DFT results

With HISS, we obtain for ZnCd$_2$Se$_3$ (I2$_1$2$_1$2$_1$) (remark: doubtful: it includes the strain energy of another functional's geometry) an E$_{mix}$ (ref. ZnSe and CdSe, both P6222) of 12.24 meV per atom.